First-principles data

Ba2Bi2O7 (space group Imma), Ba vacancy, site 4c at 0.25 0.25 0.25
functional: r2SCAN with HSE06 band edges
number of unpaired electrons per defect of charge +2: 2
number of unpaired electrons per defect of charge +1: 1
number of unpaired electrons per defect of charge -2: 0.00

bixbyite indium oxide (space group Ia-3, no. 206), Al dopant on an In site complexed with a Mg dopant on an In site
functional: r²SCAN
(1−/0) level relative to the valence band maximum: 0.39 eV

BiCoO6Se (space group P-31c, no. 163), (10-12) face, 3 O termination above O, from the bulk band edges
functional: r2SCAN+U
electron affinity: 5.0 eV

Hf2MgO5 (space group Cmcm, no. 63), (100) face, Hf2MgO5 termination above Hf2MgO5
functional: r²SCAN
outward relaxation of surface Hf atoms relative to the slab center: -0.07 Å
outward relaxation of surface Mg atoms relative to the slab center: -0.17 Å

frankdicksonite (barium fluoride), (331) face, F termination above Ba, from the bulk band edges
functional: r²SCAN
electron affinity: -0.1 eV

CaF2 (space group Fm-3m), interstitial F, in the growth that favours it most
functional: r2SCAN with HSE06 band edges
formation energy (E_F = E_g/2): -0.70 eV

protactinium pentachloride (space group C2/c, no. 15), (001) face, Cl termination above Cl and PaCl, from the bulk band edges
functional: HSE
electron affinity: 5.5 eV

ordered Hf0.5Zr0.5O2 (space group Pc, no. 7), La dopant on a Hf site complexed with a Sr dopant on a Hf site, chemically ordered alloy
functional: r²SCAN
remark: the host may rearrange around La_Hf–Sr_Hf(-1)
(1−/0) level relative to the valence band maximum: 0.35 eV
(3−/1−) level relative to the valence band maximum: 0.58 eV